Compound  Symmetry  Functional  V/N [Å³ per atom]
PtInAl  P4/nmm  r²SCAN  19.4
bismuth telluroiodide (BiTeI)  P3m1, No. 156  r2SCAN+rVV10  38.6
CuNbCl3F3  R3  r2SCAN+D4  21.7
NiAs-type aluminum phosphide  P63/mmc, No. 194  r²SCAN  16.0
Zr3SiC2  P63/mmc, No. 194  r²SCAN  15.2
Ge2ICl7  R3m, No. 160  rev-vdW-DF2  36.5
copper tungsten selenide (Cu2WSe4)  I-42m, No. 121  r2SCAN+rVV10  23.5
RbAlSi2O6  Cc  r²SCAN  14.6